Calculated properties

| crystal | space group | case | method | result |
|---|---|---|---|---|
| MgCd$_{4}$S$_{3}$Te$_{2}$(100) surface | I$\bar{4}$m2, #119 | 8.6 Å film | hybrid DFT (HSE06) | surface energy per unit area 0.32 J m-2 |
| Hf$_{4}$CuZn$_{3}$ | P4/mmm, #123 | neutral Hf vacancy (V$_{Hf}$) (14-fold site), 32-atom cell | DFT (PBEsol) | density of states within about 0.4 eV of the Fermi energy 0.764 states/eV per atom |
| NbZrTi$_{2}$As$_{2}$ | Cmcm, #63 | - | hybrid DFT (HSE06) | density of states within about 0.4 eV of the Fermi energy 0.467 states/eV per atom; Γ-point frequency of the computational cell's topmost phonon branch 379.4 cm^-1 |
| HfBi3 | Cmcm | - | hybrid DFT (HSE06) | formation enthalpy -0.10 eV atom⁻¹ |